When Ge-substituted GaP (F-43m, P-site dopant fraction 6.25%, dopant concentration 1.5×10²¹ cm⁻³) (periodically repeated neutral dopants, lattice constants fixed at the undoped r2SCAN values, no SOC) is calculated with HSE06 on r²SCAN geometries (remark: not checked against measurements), the hole–dopant scattering potential (rms matrix element × cell volume) for states 0.81 Å⁻¹ apart and 0.29 eV from the band edge is 150 eV Å³.

We ran r2SCAN on In-doped 4H-SiC (P6₃mc, 0.781% of C sites substituted, 3.8×10²⁰ cm⁻³) (dopants: neutral and periodic, site: hexagonal, neighbors: 4 Si, lattice: undoped r2SCAN, site symmetry: 3m, SOC: off) (remark: not checked against measurements; another form is close in energy, and other methods may prefer it) and found that its hole–dopant scattering potential (rms matrix element × cell volume) for states 0.31 Å⁻¹ apart and 0.06 eV from the band edge is 75 eV Å³.